First-principles data

formula	case	method	surface energy [J/m2]
MnP-type PtSi	(111)-oriented surface	LDA	1.58